Sc4Pd2Pt [R-3m]; r2SCAN; cell volume per atom: 20 A^3/atom
CrPd3Au [C2/c]; r2SCAN; density of states at the Fermi level with spin-orbit coupling: 0.92 per eV per atom
CsYCoSe3 [Cmcm]; HSE06; theoretical lowest direct bandgap: 2.35 eV
TmSeF [Pnma]; r2SCAN (remark: 4f levels left out); energy above hull (E_hull): 0.0 meV/atom; ρ: 7.25 g/cm³